We ran hybrid DFT (HSE06) on Si substituting for Ge in Sr3GeO5 in I4/mcm (1 in 4) and found that its ΔE_sub is -3.90 eV. We ran PET-OMat-S (machine-learned potential) on Ru substituting for Rh (site 2 of 2) in SrRh2P2 in P3221 (1 in 12) and found that its ΔE_sub is 0.25 eV. We ran PET-OMat-S (machine-learned potential) on In substituting for Mg (12-fold site) in Mg2Rh in P-62m (1 in 18) and found that its ΔE_sub is -0.06 eV. We ran r2SCAN+SOC on Ga substituting for Si (site 4 of 4) in rhombohedral WSi₄C₅ in R3m (site fraction 1/16) (remark: doubtful: it includes the strain energy of another functional's geometry) and found that its ΔE_sub is 1.67 eV.